Simulation summary

Fe on the Si site (Fe<sub>Si</sub>) in Cu<sub>2</sub>HgSiSe<sub>4</sub> [Pmn2<sub>1</sub>] (1 in 4) was studied in HSE06 (remark: doubtful: it includes the strain energy of another functional's geometry), where its substitution energy E<sub>sub</sub> equals 1.05 eV.